Calculated properties

At the r2SCAN meta-GGA level, an O vacancy (charge +2) in amorphous form of In2O3 (remark: not checked against measurements; a learned potential made the glass; without the cell's charged background, about 0.2 eV higher per unit of positive charge; with the core hole its sign may differ; some sites aren't minima in HSE06; some sites include a lasting rearrangement of the glass) shows an initial-state O 1s binding-energy shift (averaged over the O within 4 Å of the defect, relative to the same atoms without it, mean over 16 sites) of 0.16 eV, an initial-state O 1s binding-energy shift (averaged over the O within 4 Å of the defect, relative to the same atoms without it, lowest of 16 sites) of -0.02 eV and an initial-state O 1s binding-energy shift (averaged over the O within 4 Å of the defect, relative to the same atoms without it, highest of 16 sites) of 0.37 eV.

At the PBEsol ΔSCF on r2SCAN geometries level, the (Zr_Si + v_O) complex in α-quartz silicon dioxide (P3_221, trigonal) (charge 0, atom: O with 1 Si at 1.61 Å and 1 Zr at 1.92 Å, 1.9 Å from the defect) (remark: such values missed their lab check) shows a core-level O 1s binding-energy shift (relative to the perfect crystal) of -0.81 eV.

According to r2SCAN ΔSCF on r2SCAN+rVV10 geometries, a surface Mo atom (bonded to H and 10 Mo, and to Ga of the adsorbate; 0.1 Å above the adsorbate-free surface's top heavy atom) beside intact adsorbed GaEt3 on bare Mo(110) (coverage 0.89 per nm²) (remark: its lab check passed, but had no case like this; at best metastable, as a reacted form is lower) has a core-level Mo 3d5/2 binding energy (from the Fermi level, calibrated to one measured line) of 227.79 eV, a core-level Mo 3d5/2 binding-energy shift (relative to the substrate's own line) of -0.11 eV, an initial-state part of the Mo 3d5/2 shift (relative to the substrate's own line) of 0.03 eV and a final-state (screening) part of the Mo 3d5/2 shift (relative to the substrate's own line) of -0.14 eV.

According to rev-vdW-DF2, PF2 adsorbed on Si-terminated NiSi2(111) has a net Bader charge on the adsorbate of -0.33 e, a work function change on adsorption (one adsorbate per 1.15 nm²) of 0.26 eV and a highest harmonic wavenumber of the adsorbate of 748 cm-1.

According to HSE06-D3(BJ)//r2SCAN+rVV10 with a ωB97M-V cluster correction, the etch step H2O2(g) → H2O (near the surface, with no covalent bond to it) + O (on the site's own Si and its neighbour Si), with the surface's Si-Si (the named bond) parted (the first reaction of H2O2 near the Si-Si chain bond of (*Si)(*SiH)SiF2; once the site has reacted with 1 HF) on H/Si(110) at a coverage of one H on every top-layer Si atom (in-plane cell area of 1.25 nm²) (remark: r2SCAN+rVV10 missed its lab check on barriers; another bond may react more easily) has an activation barrier (from the adsorbed state) of 0.82 eV, a transition-state energy (relative to the separated reactants) of 0.51 eV and a reverse barrier of 6.25 eV.

According to r2SCAN-D4/SMD//B3LYP-D4 with 12 explicit outer waters, the aqueous equilibrium [YF2(H2O)6]⁺ + F⁻ ⇌ [YF3(H2O)4] + 2 H2O (remark: the same calculation in ωB97M-V/SMD missed its lab check; the method's mean absolute error on like measurements is 1.9 log units) has a log10 of the binding constant at 25 °C of 2.1.

According to r2SCAN+rVV10, a surface Al atom (bonded to F and 3 O; 1.6 Å below the adsorbate-free surface's top heavy atom) beside intact adsorbed aniline on amorphous Al2O3 with 7.2 F per nm² (coverage 0.90 per nm²) (remark: one small patch, and a learned potential made the glass; the surface is metastable, as it has a lower form; a bond of the surface opens) has a bond length Al-F of 1.66 Å, a shortest bond length Al-O of 1.76 Å and a longest bond length Al-O of 1.85 Å.

At the ωB97M-V//ωB97X-D3(BJ) level, gaseous ZnCl(NH2) (name: amidochlorozinc) (remark: not checked against measurements) shows a vertical ionization energy of 9.81 eV, an adiabatic ionization energy of 9.40 eV, an adiabatic electron affinity of 0.40 eV and an anion vertical detachment energy of 1.60 eV.

According to r2SCAN-D4//ωB97X-D3(BJ), gaseous Zr(NEtMe)3⁻ (singlet, anion of: tris(ethylmethylamido)zirconium) (remark: more diffuse functions might bind the anion more) has an electronic energy of the triplet relative to the singlet of 0.23 eV.

According to r2SCAN on r2SCAN+rVV10 geometries, a surface Cu atom (bonded to 9 Cu, and to Cl of the adsorbate; level with the adsorbate-free surface's top heavy atom; one of 7 alike) beside the adsorbed product of the step MoCl5 → MoCl4* + Cl* on bare Cu(111) slab (adsorbate coverage of 1.14 per nm²) (remark: the product may have lower forms) has a Bader charge of Cu (ground state) of 0.16 e, a Bader charge of Cu (with the core hole, counting its charge) of 0.66 e and a range of the initial-state Cu 2p3/2 shifts over the like atoms (highest less lowest) of 0.08 eV.

According to harmonic transition-state theory on optB88-vdW//rev-vdW-DF2, the reaction Ta((CH3)3CN)* → Ta(CH3C(CH2)(CH3)N)* + H* on N-terminated ε-TaN(10-11) (remark: the same calculation in rev-vdW-DF2 missed its lab check on barriers) has a log10 of the forward rate constant in s⁻¹ (200 °C) of 9.3, a log10 of the forward rate constant in s⁻¹ (300 °C) of 9.9, a log10 of the forward rate constant in s⁻¹ (400 °C) of 10.3 and a log10 of the backward rate constant in s⁻¹ (300 °C, per site at unit coverages) of 1.6.

At the ωB97M-V/SMD//B3LYP-D4 level, the intermediate in the aqueous cleavage of the B-O bond of B(OH)2-OSi(OH)3 (a cluster model of borosilicate glass) by NH2O⁻ (3 further explicit waters, etchant at 1 mol/L, associative path; at this point: adduct) shows a B-O Wiberg bond order (bond to the leaving group) of 0.75, an intrinsic atomic orbital charge on the central B of 0.87 e and an intrinsic atomic orbital charge on the leaving O of -0.90 e.

At the r2SCAN+rVV10 level, an M-phase (P21/c) ZrO2 (-101) film with 4 layers of metal ions and vacuum on both sides (uncovered surfaces) (remark: not checked against measurements; the film left that phase as it relaxed, and what it became depends on the search) shows an effective coordination number in cation layer 1 (counted from the surface, mean of both faces) of 5.0 and an effective coordination number in cation layer 2 (counted from the surface, mean of both faces) of 7.2.

At the HSE06 on r2SCAN geometries level, a Zn atom (neighbours O at 1.93, 2.02, 2.02 and 2.03 Å; nearest metal In at 2.94 Å; 2.39 Å from the defect) at an O vacancy (charge +2; the missing O was bonded to 2 Ga and 1 Zn; nearest metals Ga at 2.3 Å, Zn at 2.4 Å, Ga at 2.4 Å, Ga at 3.1 Å and In at 3.5 Å) in amorphous form of InGaZnO4 (remark: such values missed their lab check; a learned potential made the glass) shows a quadrupole coupling C_Q of ⁶⁷Zn of 36.7 MHz and a field-gradient asymmetry η of 0.24.

According to scalar-relativistic r2SCAN, the isolated neutral B–Ga diatomic system (lowest-energy electronic state found) has an energy of the next electron configuration found above the lowest (0.5 Å apart) of 0.28 eV, an energy of the next electron configuration found above the lowest (0.6 Å apart) of 0.49 eV, an energy of the next electron configuration found above the lowest (0.7 Å apart) of 0.55 eV, an energy of the next electron configuration found above the lowest (0.8 Å apart) of 0.66 eV, an energy of the next electron configuration found above the lowest (0.9 Å apart) of 0.64 eV and an energy of the next electron configuration found above the lowest (1 Å apart) of 0.45 eV.

At the r2SCAN+rVV10 level, N2O adsorbed on 4H-SiC(0001), with one H on each top Si atom (coverage 1.02 per nm², intact) (remark: at best metastable, as a reacted form is lower in r2SCAN+rVV10) shows a shortest nonbonded distance from adsorbate N to surface H of 2.88 Å, a largest change in N-O bond length on adsorption of 0.001 Å and a largest change in N-N bond length on adsorption of 0.000 Å.

According to PBEsol on rescaled r2SCAN geometries, an unsupported (100) film with a thickness of 0.44 nm, made of Ru2Si (Pnma, orthorhombic) (10-atomic-layer slab, Ru-terminated on both sides, unrelaxed spacing of 0.18 Å to the subsurface Si layer) (remark: functionals differ widely on its moments) has a density of states at the Fermi level of 1.27 states/(eV atom).

According to r2SCAN+rVV10, the reaction O-H* + Hf(NMe2)4 → O-Hf(NMe2)3* + HNMe2 (Hf(NMe2)4 = tetrakis(dimethylamido)hafnium) at a full inhibitor layer of butylphosphonic acid (bound by BuPO3H2 + OH* → PC4H10O3* + H2O; 3.4 per nm²), less one molecule per cell, on amorphous TiO2 with 4.1×10¹⁴ OH/cm² (supercell area of 1.46 nm²) (remark: an unconfirmed saddle; one patch of a glass that a learned potential made; the reference layer relaxed to a lower form) has a reacting H-N distance at the transition state of 1.59 Å, a reacting Hf-O distance at the transition state of 3.56 Å, a reacting O-H distance at the transition state of 1.10 Å and a reacting Hf-N distance at the transition state of 2.24 Å.

At the HSE06-D3(BJ) level, the band of the antisymmetric C-H stretch of CH3 bonded to Si (4 modes per cell) at the reacting site after the step N-H* + SiMe3Cl → N-SiMe2Cl* + CH4 on β-Si3N4(0001) surface terminated with 6.0 NH2 and 6.0 NH per nm² (simulation cell of 1.5 nm²) (remark: such values missed their lab check in r2SCAN+rVV10; the product may have lower forms) shows a harmonic wavenumber (intensity-weighted mean) of 3136 cm-1.

At the LAK on r2SCAN geometries level, a Ga atom (neighbours O at 1.83, 1.83, 1.91, 2.06 and 2.12 Å; nearest metal Ga at 3.11 Å; 5.07 Å from the defect) at an O vacancy holding one H (charge 0; as H on metal; the missing O was bonded to 3 Ga; nearest metals Ga at 1.6 Å, Ga at 2.0 Å, Ga at 2.1 Å, Ga at 3.3 Å and Ga at 3.4 Å) in amorphous form of Ga2O3 (remark: a learned potential made the glass; this form is never the stable one in HSE06) shows a net s spin on the atom (in its PAW sphere) of 0.004 electrons, a net p spin on the atom (in its PAW sphere) of 0.003 electrons and a net d spin on the atom (in its PAW sphere) of 0.001 electrons.

According to DD-PBE0 on HSE06 geometries, the point defect Ga_N in gallium(III) nitride (GaN) (charge +2, spin 1, about C3v symmetry, nucleus: N with 4 Ga at 1.89 to 2.00 Å, 3.15 Å from the atom with the most spin, mean of 3 alike) has an isotropic ¹⁴N hyperfine coupling a of 1.30 MHz, an axial ¹⁴N hyperfine coupling b (A∥ = a + 2b) of 0.27 MHz, a quadrupole coupling eQVzz/h of ¹⁴N of -0.67 MHz and a net spin on the atom (in its Voronoi cell) of 0.012 electrons.

According to DD-PBE0, N on O's site in amorphous In-Zn oxide (In:Zn = 1:1) (at an O site originally bonded to Zn at 1.87 Å, Zn at 1.95 Å, In at 2.03 Å, Fermi level at the conduction band minimum, against ½N2 and ½O2) (remark: a learned potential made the glass; not checked against measurements, and a related check on crystals missed; one site in one model) has a formation energy (charge +1) of 5.26 eV and a formation energy (charge -1) of 3.86 eV.

According to HSE06 on r2SCAN geometries, an O atom (bonded to 1 Ga and 3 Zn at 1.85 to 2.07 Å) in amorphous oxide of Ga and Zn in the atomic ratio 1:5 (quenched, defect-free, sample ID 2) (remark: such values missed their lab check; a learned potential made the glass) has a quadrupole coupling C_Q of ¹⁷O of -3.49 MHz.

At the LAK level, interstitial H in a stack of amorphous SiO2 between Pt(111) electrodes (10.4 Å from the electrode's outer plane at interface 1, in the amorphous SiO2, 9.9×10¹³ per cm²) (remark: one site in one model; includes a false magnetism of the electrode) shows a charge state at the electrode's Fermi level of 1 e, a number of Bader electrons that the electrode gains from the defect of 0.59 and a Bader charge of the H atom of 0.66 e.

According to binary-encounter-Bethe (BEB) theory on Hartree-Fock orbitals with an ωB97M-V threshold, gaseous AlBr2 (name: aluminium dibromide) (remark: not checked against measurements) has a total electron-impact ionization cross section at 70 eV of 10.9 Å², a total electron-impact ionization cross section at 100 eV of 10.0 Å², a total electron-impact ionization cross section at 200 eV of 7.37 Å², a total electron-impact ionization cross section at 500 eV of 4.06 Å² and a total electron-impact ionization cross section at 1000 eV of 2.40 Å².

According to harmonic free energies on RPBE//rev-vdW-DF2, Br/HfN(100) adlayer system with atomic Br on the mixed Hf/N termination (A = 1.03 nm²) (remark: not checked against measurements; rough, and ignores reactions) has an equilibrium coverage (200 °C, under 10 Pa of Br2) of 7.8 per nm², an equilibrium coverage (300 °C, under 10 Pa of Br2) of 7.8 per nm² and an equilibrium coverage (400 °C, under 10 Pa of Br2) of 7.8 per nm².

According to r2SCAN+rVV10, Pca2₁ HfO2 with 3.12% Ba on cation sites, compensated by vacancies on 1.56% of O sites (-3% biaxially strained (111) film, disorder represented by a single Hf31BaO63 SQS, concerted polarization flip via Pbcm as the oxygens pass between cations from one side of their plane to the other) has a mean travel of the anions relative to the cations of 0.612 Å and an effective charge of an anion over its travel of -2.05 e.

According to PBEsol on HSE06 geometries, the point defect Ni_i in baddeleyite-type hafnia (charge -1, spin 1/2, about C1 symmetry, nucleus: Ni with 3 O at 1.94 to 2.14 Å and 5 Hf at 2.56 to 2.71 Å, part of the defect and with the most spin) (remark: transition-metal guests' couplings missed their lab check; this charge is never the stable one; the orbital term is left out, and may be large) has an axial ⁶¹Ni hyperfine coupling b (A∥ = a + 2b) of 30.1 MHz.

At the rev-vdW-DF2 level, the band of the rock of CH3 bonded to N (the 3rd highest in wavenumber of 3 such; 6 modes per cell) at the reacting site after the step Si-H* + Hf(NMe2)4 → Si-Hf(NMe2)3* + HNMe2 on Si0.5Ge0.5(100)-(2×1) at 1 ML H coverage (one H on each dimer atom) (simulation cell of 1.2 nm²) (remark: not checked against measurements; one random arrangement of the alloy; the product may have lower forms) shows an infrared intensity (per cell, field normal to the surface) of 1.8 km/mol.

At the transition-state theory on r2SCAN+rVV10 level, bis(ethylbenzene)molybdenum adsorbed on W(110) (clean surface) (1.13 nm² slab cell, gas phase at 10 Pa) (remark: a lower, reacted state exists; a structure isn't fully relaxed; crowded by its periodic images; the adsorbed molecule has a nearly broken bond) shows a log10 of the equilibrium fractional coverage by the intact molecule, ignoring reactions (250 °C) of 0.0.

According to r2SCAN on an unrelaxed geometry taken from a crystal, gaseous Ni(C8H17N4)2 (C8H17N4 has SMILES CN(C)N=CC=N[N-]C(C)(C)C) (from the crystal with space group P-1, 2 formula units per primitive cell) has an energy of the S = 0 state relative to the S = 1 state of 88 kJ/mol.

At the r2SCAN+rVV10 level, Pca2₁ ZrO2 with 9.38% Ti on the cation sites (fully relaxed at zero stress, one Zr29Ti3O64 special quasirandom structure, uniform switching path that exchanges the polar and spacer layers) shows a mean travel of the anions relative to the cations of 0.519 Å and an effective charge of an anion over its travel of -1.96 e.